DFT results

[a learned potential, on slabs that it relaxed and DFT didn't] Sr2La3Ge3 (P63/mcm), face: (0 0 1): mean surface energy of the equilibrium shape, from slabs that a learned potential relaxed and DFT didn't = 0.85 J/m², share of the equilibrium shape on its main form of face, from slabs that a learned potential relaxed and DFT didn't = 41 %, flatness of the equilibrium shape, from slabs that a learned potential relaxed and DFT didn't = 1.38, elongation of the equilibrium shape, from slabs that a learned potential relaxed and DFT didn't = 1, sphericity of the equilibrium shape, from slabs that a learned potential relaxed and DFT didn't = 0.95, share of the equilibrium shape on {001}, from slabs that a learned potential relaxed and DFT didn't = 3 %
[a learned potential, on slabs that it relaxed and DFT didn't] KHf12B16Bi7 (Pm): mean surface energy of the equilibrium shape, from slabs that a learned potential relaxed and DFT didn't = 0.52 J/m², share of the equilibrium shape on its main form of face, from slabs that a learned potential relaxed and DFT didn't = 80 %, flatness of the equilibrium shape, from slabs that a learned potential relaxed and DFT didn't = 7.75, elongation of the equilibrium shape, from slabs that a learned potential relaxed and DFT didn't = 1.01, sphericity of the equilibrium shape, from slabs that a learned potential relaxed and DFT didn't = 0.50
[a learned potential, on slabs that it relaxed and DFT didn't] Bi2MgO4 (P4_2/mbc): mean surface energy of the equilibrium shape, from slabs that a learned potential relaxed and DFT didn't = 0.62 J/m², share of the equilibrium shape on its main form of face, from slabs that a learned potential relaxed and DFT didn't = 61 %, flatness of the equilibrium shape, from slabs that a learned potential relaxed and DFT didn't = 1, elongation of the equilibrium shape, from slabs that a learned potential relaxed and DFT didn't = 1.62, sphericity of the equilibrium shape, from slabs that a learned potential relaxed and DFT didn't = 0.88
[a learned potential, on slabs that it relaxed and DFT didn't] Sr2Au3 (R-3m): mean surface energy of the equilibrium shape, from slabs that a learned potential relaxed and DFT didn't = 0.56 J/m², share of the equilibrium shape on its main form of face, from slabs that a learned potential relaxed and DFT didn't = 46 %, flatness of the equilibrium shape, from slabs that a learned potential relaxed and DFT didn't = 2.61, elongation of the equilibrium shape, from slabs that a learned potential relaxed and DFT didn't = 1, sphericity of the equilibrium shape, from slabs that a learned potential relaxed and DFT didn't = 0.82
[a learned potential, on slabs that it relaxed and DFT didn't] TaW3Bi (P4/nmm): mean surface energy of the equilibrium shape, from slabs that a learned potential relaxed and DFT didn't = 0.56 J/m², share of the equilibrium shape on its main form of face, from slabs that a learned potential relaxed and DFT didn't = 83 %, flatness of the equilibrium shape, from slabs that a learned potential relaxed and DFT didn't = 9.31, elongation of the equilibrium shape, from slabs that a learned potential relaxed and DFT didn't = 1, sphericity of the equilibrium shape, from slabs that a learned potential relaxed and DFT didn't = 0.45
[a learned potential, on slabs that it relaxed and DFT didn't] K3TaSe4 (Pmn2_1): mean surface energy of the equilibrium shape, from slabs that a learned potential relaxed and DFT didn't = 0.20 J/m², share of the equilibrium shape on its main form of face, from slabs that a learned potential relaxed and DFT didn't = 64 %, flatness of the equilibrium shape, from slabs that a learned potential relaxed and DFT didn't = 1.04, elongation of the equilibrium shape, from slabs that a learned potential relaxed and DFT didn't = 1.58, sphericity of the equilibrium shape, from slabs that a learned potential relaxed and DFT didn't = 0.85
[a learned potential, on slabs that it relaxed and DFT didn't] Zr3In2N2 (P-3m1): mean surface energy of the equilibrium shape, from slabs that a learned potential relaxed and DFT didn't = 1.23 J/m², share of the equilibrium shape on its main form of face, from slabs that a learned potential relaxed and DFT didn't = 42 %, flatness of the equilibrium shape, from slabs that a learned potential relaxed and DFT didn't = 1.78, elongation of the equilibrium shape, from slabs that a learned potential relaxed and DFT didn't = 1, sphericity of the equilibrium shape, from slabs that a learned potential relaxed and DFT didn't = 0.85
[a learned potential, on slabs that it relaxed and DFT didn't] NaCu2SbSe4 (I-42m): mean surface energy of the equilibrium shape, from slabs that a learned potential relaxed and DFT didn't = 0.32 J/m², share of the equilibrium shape on its main form of face, from slabs that a learned potential relaxed and DFT didn't = 81 %, flatness of the equilibrium shape, from slabs that a learned potential relaxed and DFT didn't = 1.06, elongation of the equilibrium shape, from slabs that a learned potential relaxed and DFT didn't = 1, sphericity of the equilibrium shape, from slabs that a learned potential relaxed and DFT didn't = 0.90